detailed balance with unit sticking on r2SCAN+rVV10//rev-vdW-DF2 gives AlHI2 adsorbed on Al/Ir-terminated IrAl(110) (remark: the same calculation in rev-vdW-DF2 missed its lab check on binding energies; a bond is so stretched that an adsorbate may be little more than its pieces; some starts fell apart, so it may be short-lived) a lg(k_des/s⁻¹) at T = 200 °C of -21.3, a lg(k_des/s⁻¹) at T = 300 °C of -14.6 and a lg(k_des/s⁻¹) at T = 400 °C of -10.0.
HISS predicts that a threefold-coordinated Ge with two O and one Ge neighbours and an unpaired dangling bond, near the GeO2/Ge(001) interface (model 2) (1.1 Å into the amorphous GeO2 from interface 1, total charge 0, reaction: Ge• + HF → Ge-F + H) (remark: one path at one site in one model; a route with other bond changes is lower; an end point may not be fully relaxed; more than one step, with one saddle converged; the path dips below its start; not checked against measurements) has a forward reaction barrier of 1.94 eV.
PBEsol ΔSCF on r2SCAN+rVV10 geometries predicts that an Al atom (bonded to 3 C, and to N of the surface) of intact adsorbed AlMe3 on bare cubic TaN(100), distorted (coverage 0.65 per nm²) (remark: not checked against measurements; the thin slab distorts; the surface is metastable, as it has a lower form; the slab is probably too thin, so it may be 0.4 eV off) has a core-level Al 2p3/2 binding-energy shift (relative to Al bonded to 3 C in gaseous AlMe3, after adding the adsorbate-free surface's work function) of -2.15 eV.
RPBE gives Mn substituting for Ni at the Σ3 (111)[1-10] symmetric tilt grain boundary in NiAl with the CsCl structure (one solute per 0.57 nm² of boundary area) (remark: not checked against measurements) a Rice-Wang change in work of separation per solute atom, solute at its most stable site on either fracture surface (negative if embrittling) of -0.14 eV.
r2SCAN with HSE06 band edges gives vanadium on the Si site in β-trisilicon tetranitride (remark: this method missed its lab check) a highest stable charge state of 1 e and a lowest charge state that is stable of -2 e.
HSE06 + one-dimensional multiphonon theory predicts that the Zr_Hf-V_O associate in monoclinic hafnium(IV) oxide (O site surrounded by 4 Hf atoms averaging 2.20 Å away, m_tot(q = 0) = 0 μB, m_tot(q = -1) = 1 μB) (remark: such values missed their lab check badly, and real capture can be far faster) has an electron capture cross-section σn at 300 K via direct multiphonon emission, defect charge q = 0 before capture of 1.1e-14 cm², an electron capture cross-section σn at 150 K via direct multiphonon emission, defect charge q = 0 before capture of 1.7e-14 cm², an electron capture cross-section σn at 450 K via direct multiphonon emission, defect charge q = 0 before capture of 8.1e-15 cm², an electron capture coefficient Cn at 300 K by direct multiphonon capture, initial charge state 0 of 1e-07 cm³/s and an activation energy of the electron capture cross-section near 300 K, charge state 0 of -0.02 eV.
ωB97X-D3(BJ) predicts that gaseous FeH(CO)4⁺ (singlet, cation of: tetracarbonylhydridoiron) has a zero point energy (ZPE) of 1.150 eV.
rev-vdW-DF2 gives SiClF adsorbed on Ti5Si3(0001) exposing both Si and Ti atoms (remark: the program warned about an electronic state) an adsorbate net charge from Bader charge analysis of -0.99 e, an adsorption-induced work function change at a coverage of one adsorbate per 1.44 nm² of 0.19 eV and a harmonic ν_max of the adsorbate of 561 1/cm.
ωB97M-V/SMD//B3LYP-D4 with 12 explicit outer waters and a learned potential's vibrations predicts that the aqueous conversion of [HfF(OH)2(H2O)4]⁺ (pentagonal bipyramidal, singlet) to [HfF(OH)2(H2O)3]⁺ (octahedral, singlet) (mass-balanced with liquid-phase water) (remark: not checked against measurements; unsure by about 10 kJ/mol) has a ΔG° at 25 °C of 1.0 kJ mol⁻¹.
DD-PBE0 on HSE06 geometries gives the V_O defect in cubic yttrium sesquioxide in Ia-3 (charge +1, spin 1/2, about C1 symmetry, nucleus: Y with 5 O at 2.18 to 2.30 Å, 4.25 Å from the atom with the most spin) a N↑ − N↓ in the atom's Voronoi cell of 0.201 electrons.
DFT (r2SCAN) predicts that an O atom (bonded to 2 Ga and 1 Zn; 3.88 Å from the defect) at interstitial H (charge +1; as a hydroxyl; nearest metals Ga at 2.3 Å, Zn at 2.4 Å, Zn at 2.7 Å, Zn at 2.7 Å and Ga at 3.2 Å) in amorphous In-Ga-Zn-O (In:Ga:Zn = 1:3:2) (remark: such values missed their lab check; a learned potential made the glass) has a ¹⁷O quadrupolar coupling constant C_Q of 4.78 MHz and a quadrupolar asymmetry of 0.70.
scalar-relativistic r2SCAN gives an isolated pair of neutral F and Al atoms (lowest electronic state found, positive if the Al end is positive) a dipole moment μ at an interatomic distance of 0.1 Å of 1.94 D, a dipole moment μ at an interatomic distance of 0.125 Å of -0.78 D, a dipole moment μ at an interatomic distance of 0.15 Å of -1.24 D, a dipole moment μ at an interatomic distance of 0.2 Å of -1.42 D, a dipole moment μ at an interatomic distance of 0.25 Å of -1.58 D and a dipole moment μ at an interatomic distance of 0.3 Å of -2.58 D.